Calculated properties

Cd₆SSe₅ (space group P31m), (101̄0) facet, 19.2 Å thick film | r²SCAN | surface formation energy 0.34 J/m^2
Ca₄La (space group R3̄m), neutral vacant calcium site (Va_Ca) (next to 12 Ca), 35-site supercell | HSE | density of electronic states g(E) within roughly 0.4 eV on either side of the Fermi level 1.075 states/eV per atom
Ta₂MoPd (space group P4/mmm), tungsten atom occupying a molybdenum lattice site (W_Mo), sublattice concentration 1/8 | PET-OMat-S (machine-learned potential) | ΔE_sub 0.24 eV
Ti5NbAl6 (space group Immm), (001) surface, 5.9 Å film | rev-vdW-DF2 | electron work function 4.21 eV